First-principles data

[RPBE on rescaled r²SCAN geometries] RuO2 (space group P42/mnm), S migration by the interstitial mechanism (remark: not checked against measurements; run without spin, though r2SCAN would give the crystal moments; a lower path may have been missed): [001] migration barrier ΔE_mig without zero-point vibrational energy (ZPVE) = 1.30 eV, migration energy Em along [001] including r2SCAN ZPE = 1.23 eV